Computed values

Q: What does EAM (force field) give for B2 PdAl (space group Pm-3m)?
A: The volume is 16 Å³ per atom.